When Ta on Si's site in beta-Si3N4 (space group P63/m) (in its lowest form at each charge) is calculated with hybrid DFT (HSE06) (remark: the spin is unsure; not checked against measurements), the relaxation volume of the defect with charge -1, electron chemical potential at the VBM is 11.5 Å3, the Ω_rel for q = -1 with E_F at the conduction-band minimum is 9.3 Å3, the linear strain dependence of the formation energy under in-plane biaxial tension on (001), defect charge -1, Fermi level pinned at the valence band edge is -229 meV/%, the rate of change of the formation energy with uniaxial-stress tensile strain along [100], q = -1, Fermi energy at the valence band edge, lowest value over orientations is -154 meV/% and the strain coefficient of the formation energy (tension positive) for uniaxial loading along [100] with free lateral relaxation, most positive over orientations, charge -1, Fermi level at E_V is 8 meV/%.
We ran LAK on r2SCAN geometries on an O atom (bonded to 1 In and 3 Zn; 3.99 Å from the defect) at an O vacancy holding one H (charge -1; as H on metal; the missing O was bonded to 1 In and 3 Zn; nearest metals In at 1.6 Å, In at 1.8 Å, Zn at 2.0 Å, Zn at 3.6 Å and In at 3.9 Å) in a-InGaZnO4 obtained at a quenching rate of 270 K ps⁻¹ (remark: such values missed their lab check; a learned potential made the glass; metals trap two of the electrons, and in HSE06 such forms are almost never as stable as charge +1; includes a lasting rearrangement of the glass) and found that its ¹⁷O quadrupole coupling constant (C_Q) is 2.01 MHz.
We ran HSE06 (relaxed in HSE06) on H interstitial in amorphous In-Ga-Zn-O (In:Ga:Zn = 5:1:3) (21 sampled electron trap sites, E_F at the CBM) (remark: a learned potential made the glass) and found that its sites stable in the +1 charge state, as a share of all sites is 100 %.
We ran RPBE//rev-vdW-DF2 on cyclo[C(CCHO)CCHCHCH]* + * → cyclo[C(CCH)CCHCHCH]* + O* over Rh(211) and found that its intrinsic activation energy of the surface step, from the adsorbed reactant is 1.28 eV.
When interstitial H near the monoclinic HfO2(001)/amorphous SiO2 interface (4.4 Å from interface 2 in a-SiO2, bonded to 1 O for q = +1 and to 1 Si for q = -1) is calculated with hybrid DFT (HSE06) (remark: one site in one model), the net spin polarization N↑ − N↓ in charge state -1 is 0.00 μB, the shortest bond distance from the H atom, to a neighbouring Si, charge state -1 is 1.459 Å and the IAO partial charge on H (charge state -1) is -0.18 e.
We ran PBE0-D3(BJ) on the gas-phase reaction Al(NHtBu)3 → Al(NHtBu)2 + NHtBu and found that its d(Al-N) to the leaving ligand in the reactant is 1.781 Å, its summed Wiberg-Mayer bond order to the departing ligand is 0.89, its reciprocal of the compliance constant of the bond that breaks is 360 N/m, its QTAIM charge of the leaving ligand in the reactant is -0.81 e and its bond snapping energy (electronic, unrelaxed fragments) is 407 kJ/mol.
We ran HSE06 on r2SCAN geometries on an O atom (bonded to 2 In, 1 Ga and 1 Zn at 1.93 to 2.22 Å) in amorphous In-Ga-Zn oxide (In:Ga:Zn = 2:2:1) (defect-free, quenched sample 4) (remark: such values missed their lab check; a learned potential made the glass) and found that its ¹⁷O quadrupole coupling constant (C_Q) is 3.30 MHz.
When the gas-phase reaction CHCCHCHCCH → CHCCHCCCH + H is calculated with optB88-vdW//PBE0-D3(BJ), the heat of reaction, ΔH, at 298 K is 402.8 kJ/mol.
We ran r2SCAN ΔSCF on r2SCAN+rVV10 geometries on a surface F atom (bonded to Al; level with the surface's top heavy atom; one of 7 alike) of fluorinated α-Al2O3(0001), with 5.1 terminal F and 5.1 bridging F per nm² (remark: its lab check passed, but had no case like this) and found that its fluorine 1s ionisation energy referred to the vacuum level and calibrated against one measured line is 692.65 eV.
When CCHCHCO on Ru(0001) is calculated with rev-vdW-DF2, the q_Bader(ads) is -1.08 e, the adsorbate-induced work function change, one adsorbate per 1.02 nm² is -0.22 eV and the wavenumber of the stiffest harmonic adsorbate mode is 3067 cm^-1.
When the gas-phase electron-impact dissociative ionization e + GaH2(NH2) → GaH(NH2)⁺ + H + 2e is calculated with B2GP-PLYP-D3(BJ)//ωB97X-D3(BJ) (remark: not checked against measurements), the thermodynamic threshold energy at 0 K is 10.17 eV.
We ran DFT (r2SCAN) on the asymmetric 46.4° grain boundary (12 -11 5)/(16 -3 -5) (Σ29) in fluorite CoSi2 (remark: a lower structure may exist) and found that its distance from the center of the largest interstitial hole to the nearest nucleus is 2.36 Å.